Formula; Symmetry; Theory; Result
Zn2InAl2; I4/mmm; DFT-r2SCAN; "principal EFG component Vzz at the Zn site -5.04 ×10²¹ V/m²; ηQ(Zn) 0.00; magnitude of the Zn quadrupole coupling constant 14.9 MHz; highest Zn NQR frequency 4.46 MHz; principal EFG component Vzz at the In site 1.60 ×10²¹ V/m²; ηQ(In) 0.00"
Sc₄MnAg₃; P4/mmm; DFT-r2SCAN; "elastic stiffness constant C11 105 GPa; elastic stiffness constant C12 62.4 GPa; elastic stiffness constant C13 67.2 GPa; elastic stiffness constant C33 114 GPa; elastic stiffness constant C44 42.0 GPa; elastic stiffness constant C66 45.1 GPa"
ordered Sr₀.₅Ca₀.₅Ag₃; Pmm2; DFT-r2SCAN; "elastic stiffness constant C11 104 GPa; elastic stiffness constant C12 41.1 GPa; elastic stiffness constant C13 33.9 GPa; elastic stiffness constant C22 40.5 GPa; elastic stiffness constant C23 29.9 GPa; elastic stiffness constant C33 44.0 GPa"
Ba2InSn2; C2/m; DFT-r2SCAN; "reflectance (λ = 450 nm) 54 %; reflectance (λ = 550 nm) 52 %; reflectance (λ = 633 nm) 49 %; reflectance (λ = 650 nm) 49 %"